{"compound": "Ca2 O8 Ta2 V1", "space_group": "#15", "method": "r2SCAN+U shifted to the HSE06 gap", "n(589 nm) at 22° from the a axis": 2.12, "RI at 589 nm (along b)": 2.17, "n (λ = 589 nm, E at 22° to c)": 2.21}
{"compound": "C8H11ClCuN2O3S", "space_group": "#2", "method": "r2SCAN+rVV10 shifted to the HSE06 gap", "n(589 nm, E nearly ⊥ ac)": 1.59, "n (λ = 589 nm, E at 22° to c)": 1.77, "n(589 nm) at 16° from the a axis": 1.79}
{"compound": "Cs2 In1 Na3 O4", "space_group": "#14", "method": "r2SCAN shifted to the HSE06 gap", "n(589 nm) at 29° from the a axis": 1.81, "RI at 589 nm (along b)": 1.82, "n (λ = 589 nm, E at 50° to c)": 1.83}
{"compound": "MgSn(PO4)2", "space_group": "C2/m", "method": "r2SCAN shifted to the HSE06 gap", "RI at 589 nm (along b)": 1.67, "n(589 nm) at 27° from the a axis": 1.68, "n (λ = 589 nm, E at 29° to c)": 1.72}
{"compound": "C16H18RuS2", "space_group": "#2", "method": "r2SCAN+rVV10 shifted to the HSE06 gap", "n (λ = 589 nm, E at 39° to c)": 1.92, "n (λ = 589 nm, E at 42° to b)": 2.01, "n (λ = 589 nm, E at 51° to c)": 2.17}
{"compound": "Co1 Ge2 O7 Sr2", "space_group": "#113", "method": "r2SCAN+U shifted to the HSE06 gap", "n(E ⊥ c) at 589 nm": 1.76, "refractive index for 589 nm light polarised parallel to the c-axis": 1.79}
{"compound": "Ag1 Cu1 O4 V1", "space_group": "#62", "method": "r2SCAN shifted to the HSE06 gap", "refractive index na at 589 nm": 2.27, "RI at 589 nm (along b)": 2.48, "refractive index for 589 nm light polarised parallel to the c-axis": 2.39}
{"compound": "Mo1 Na3 O6 Sr2", "space_group": "#12", "method": "r2SCAN+U shifted to the HSE06 gap", "n (λ = 589 nm, E at 14° to c)": 1.98, "n (λ = 589 nm, E at 49° to b)": 2.00, "n (λ = 589 nm, E at 43° to b)": 2.05}